Calculated properties

At the GGA-PBEsol level, ordered Sn₀.₂₅Si₀.₇₅ in Cm (-1.5% (001) biaxial strain) (remark: without LO-TO splitting) shows a maximum zone-center phonon frequency (no LO-TO splitting) of 498 cm⁻¹.

At the GGA-PBEsol level, WRuPtPd in Pmmm shows a transverse sound velocity v_t of the polycrystalline aggregate of 2.922 km s⁻¹ and an elastic Debye temperature θ_D of 398.5 K.

According to HISS, ordered Na₁.₇₅Li₀.₂₅O in Imm2 has a volume per atom of 15.1 Å³/atom.

At the MACE-MPA-0 (machine-learned potential) level, CaCo2Ge2 in I4/mmm (on the lattice of BaCo2Ge2) shows a min. optical phonon freq. at Γ (imag. as negative) of 41.65 cm⁻¹.

According to MS-PBEl, HfGe₅N₈ in I-4 has a ΔH_f of -0.14 eV atom⁻¹.

According to GGA-PBEsol, ordered Ta₁.₅Nb₂.₅Pt in Amm2 ([010]–[100] shear strain: +1.2%) (remark: without LO-TO splitting) has a maximum zone-center phonon frequency (no LO-TO splitting) of 232 cm⁻¹.

At the HSE level, Mg4CdZnO6 in P-3m1 shows a calculated E_g^dir of 3.900 eV.

At the r²SCAN level, AgCs2GaF6 in P-3m1 (on the lattice of AgTl2GaF6) shows a static k value of 6.8.